Simulation summary

TiSiC2 (space group P3m1), P3m1 order with 12% unlike pairs by PBEsol → density 3.588 g/cm³, mean distance to the nearest neighbour 1.936 Å, lattice constant a 3.186 Å, lattice constant c 21.05 Å
Mg3P2 (space group P-3m1) by PBEsol → density 2.332 g/cm³, mean distance to the nearest neighbour 2.579 Å, lattice constant a 4.136 Å, lattice constant c 6.480 Å, mean distance from the P site to its 7 nearest neighbours 2.671 Å; vs expt.: Mg3P2 (cubic, anti-Mn2O3 type, Ia-3): density = 2.06 g/cm³
H2PtO2 (space group P-3m1) by rev-vdW-DF2 → density 8.576 g/cm³, mean distance to the nearest neighbour 1.244 Å, lattice constant a 3.663 Å, lattice constant c 3.818 Å, mean distance from the Pt site to its 6 nearest neighbours 2.251 Å
FeSi-type RuSi (space group P213) by PBE → density 8.078 g/cm³, mean distance to the nearest neighbour 2.393 Å, lattice constant a 4.736 Å, mean distance from the Ru site to its 13 nearest neighbours 2.709 Å; vs expt.: density = 8.3 g/cm³ (cubic, T^4), a = 4.73 Å (FeSi type (B20))